DFT results

Task: estimate the LDA result for Al3GaTiO8 (Cm, no. 8) (remark: doubtful: it includes the strain energy of another functional's geometry).
Answer: formation energy referenced to the C2/m phases of Ga4TiO8 and Al4TiO8 8.826 meV/atom